{"compound": "CuZnMnSnSe4", "space_group": "I-4", "method": "r2SCAN+rVV10", "nearest-neighbour Cu–Se distance [Å]": 2.40, "nearest-neighbour Zn–Se distance [Å]": 2.46, "nearest-neighbour Mn–Se distance [Å]": 2.52, "nearest-neighbour Sn–Se distance [Å]": 2.71}
{"compound": "LiSr2InI6", "space_group": "R3", "method": "r2SCAN+rVV10", "nearest-neighbour Li–I distance [Å]": 3.00, "nearest-neighbour Sr–I distance [Å]": 3.25, "nearest-neighbour In–I distance [Å]": 3.31}
{"compound": "Ti2CrIr2AgAl2", "space_group": "P-4m2", "method": "r2SCAN", "nearest-neighbour Ti–Cr distance [Å]": 2.63, "nearest-neighbour Ti–Ir distance [Å]": 2.63, "nearest-neighbour Cr–Al distance [Å]": 2.65, "nearest-neighbour Ir–Al distance [Å]": 2.65, "nearest-neighbour Ag–Al distance [Å]": 2.67}
{"compound": "C16H17ClO2Sn", "space_group": "Cc", "method": "r2SCAN+rVV10", "nearest-neighbour H–C distance [Å]": 1.08, "nearest-neighbour C–O distance [Å]": 1.25, "d_NN(C–C) [Å]": 1.39, "nearest-neighbour C–Cl distance [Å]": 1.78, "nearest-neighbour Sn–C distance [Å]": 2.12}
{"compound": "YNi2Ga2", "space_group": "P4/nmm", "method": "r2SCAN", "nearest-neighbour Ni–Ga distance [Å]": 2.34, "nearest-neighbour Y–Ni distance [Å]": 3.08}
{"compound": "ZnN4H8Te", "space_group": "P2_1", "method": "r2SCAN+rVV10", "nearest-neighbour N–H distance [Å]": 1.02, "nearest-neighbour Zn–N distance [Å]": 2.07, "nearest-neighbour Zn–Te distance [Å]": 2.57}
{"compound": "Sc5NiAu4", "space_group": "P4/mmm", "method": "r2SCAN", "nearest-neighbour Sc–Ni distance [Å]": 2.79, "nearest-neighbour Sc–Au distance [Å]": 2.91}
{"compound": "C10H13NaO9", "space_group": "P-1", "method": "r2SCAN+rVV10", "nearest-neighbour H–O distance [Å]": 0.97, "nearest-neighbour H–C distance [Å]": 1.08, "nearest-neighbour C–O distance [Å]": 1.23, "d_NN(C–C) [Å]": 1.47, "nearest-neighbour Na–O distance [Å]": 2.27}
{"compound": "Ca4PtCu", "space_group": "C2/c", "method": "r2SCAN", "nearest-neighbour Ca–Pt distance [Å]": 2.92, "nearest-neighbour Ca–Cu distance [Å]": 3.00}
{"compound": "Ba6PdAu", "space_group": "R-3", "method": "r2SCAN", "nearest-neighbour Ba–Pd distance [Å]": 3.19, "nearest-neighbour Ba–Au distance [Å]": 3.29}
{"compound": "Sr2MgPd3Sb4", "space_group": "P-4m2", "method": "r2SCAN", "nearest-neighbour Pd–Sb distance [Å]": 2.67, "nearest-neighbour Mg–Sb distance [Å]": 2.82, "nearest-neighbour Sr–Sb distance [Å]": 3.51}
{"compound": "HfPdZn", "space_group": "P-62m", "method": "r2SCAN", "nearest-neighbour Pd–Zn distance [Å]": 2.58, "nearest-neighbour Hf–Pd distance [Å]": 2.78}
{"compound": "Zn2CoBr6", "space_group": "Ibam", "method": "r2SCAN+U+rVV10", "nearest-neighbour Zn–Br distance [Å]": 2.40, "nearest-neighbour Co–Br distance [Å]": 2.42}
{"compound": "Ba2CaH6", "space_group": "P-3m1", "method": "r2SCAN", "nearest-neighbour Ca–H distance [Å]": 2.23, "nearest-neighbour Ba–H distance [Å]": 2.69}
{"compound": "Pd15AuSn4", "space_group": "P4/mmm", "method": "r2SCAN", "nearest-neighbour Pd–Sn distance [Å]": 2.77, "d_NN(Pd–Pd) [Å]": 2.81, "nearest-neighbour Pd–Au distance [Å]": 2.82}
{"compound": "TlScP2Se7", "space_group": "C2", "method": "r2SCAN+rVV10", "nearest-neighbour P–Se distance [Å]": 2.18, "nearest-neighbour Sc–Se distance [Å]": 2.67, "nearest-neighbour Tl–Se distance [Å]": 3.38}
{"compound": "CsRb2Ag3P2", "space_group": "R-3m", "method": "r2SCAN+rVV10", "nearest-neighbour Ag–P distance [Å]": 2.45, "nearest-neighbour Rb–P distance [Å]": 3.42, "nearest-neighbour Cs–Rb distance [Å]": 3.85}
{"compound": "Cs2BaP2O7", "space_group": "P2_1/c", "method": "r2SCAN", "nearest-neighbour P–O distance [Å]": 1.52, "nearest-neighbour Ba–O distance [Å]": 2.64, "nearest-neighbour Cs–O distance [Å]": 3.09}
{"compound": "KCuTiTeSeS", "space_group": "P21/m", "method": "r2SCAN", "nearest-neighbour Cu–Se distance [Å]": 2.44, "nearest-neighbour Ti–S distance [Å]": 2.48, "nearest-neighbour Cu–Te distance [Å]": 2.55, "nearest-neighbour K–S distance [Å]": 3.23}
{"compound": "YMgAl2", "space_group": "P4/mmm", "method": "r2SCAN", "nearest-neighbour Mg–Al distance [Å]": 3.08, "nearest-neighbour Y–Al distance [Å]": 3.08}
{"compound": "K2YPuO6", "space_group": "Fm-3m", "method": "r2SCAN+U", "nearest-neighbour Pu–O distance [Å]": 2.00, "nearest-neighbour Y–O distance [Å]": 2.24, "nearest-neighbour K–O distance [Å]": 3.00}
{"compound": "SrAu2P", "space_group": "I-4m2", "method": "r2SCAN", "nearest-neighbour Au–P distance [Å]": 2.40, "nearest-neighbour Sr–P distance [Å]": 3.25}
{"compound": "Ca3LaTe4", "space_group": "I4/mmm", "method": "r2SCAN+rVV10", "nearest-neighbour Ca–Te distance [Å]": 3.14, "nearest-neighbour La–Te distance [Å]": 3.19}
{"compound": "MnPt7", "space_group": "Fm-3m", "method": "r2SCAN", "nearest-neighbour Mn–Pt distance [Å]": 2.78, "d_NN(Pt–Pt) [Å]": 2.78}
{"compound": "La2Mg7", "space_group": "R-3m", "method": "r2SCAN", "d_NN(Mg–Mg) [Å]": 3.04, "nearest-neighbour La–Mg distance [Å]": 3.53}
{"compound": "Ag5CuF8", "space_group": "I-4", "method": "r2SCAN", "nearest-neighbour Cu–F distance [Å]": 1.91, "nearest-neighbour Ag–F distance [Å]": 2.16}
{"compound": "Y2RuRhGa", "space_group": "Imm2", "method": "r2SCAN", "nearest-neighbour Ru–Ga distance [Å]": 2.51, "nearest-neighbour Rh–Ga distance [Å]": 2.56, "nearest-neighbour Y–Rh distance [Å]": 2.93}
{"compound": "K4La3CeTe8", "space_group": "R-3m", "method": "r2SCAN+rVV10", "nearest-neighbour Ce–Te distance [Å]": 3.22, "nearest-neighbour La–Te distance [Å]": 3.24, "nearest-neighbour K–Te distance [Å]": 3.52}
{"compound": "LaRhSi2", "space_group": "P21/m", "method": "r2SCAN", "nearest-neighbour Rh–Si distance [Å]": 2.37, "nearest-neighbour La–Si distance [Å]": 3.08}
{"compound": "Sc2Ir5InB2", "space_group": "P4/mbm", "method": "r2SCAN", "nearest-neighbour Ir–B distance [Å]": 2.18, "nearest-neighbour Sc–B distance [Å]": 2.71, "nearest-neighbour Ir–In distance [Å]": 2.72}
{"compound": "Sr3AgAl3Ge2", "space_group": "P-62m", "method": "r2SCAN", "nearest-neighbour Al–Ge distance [Å]": 2.87, "nearest-neighbour Ag–Al distance [Å]": 2.88, "nearest-neighbour Sr–Ag distance [Å]": 3.11}
{"compound": "Ba2Ca4Ni", "space_group": "I4/mmm", "method": "r2SCAN", "nearest-neighbour Ca–Ni distance [Å]": 2.68, "nearest-neighbour Ba–Ca distance [Å]": 4.12}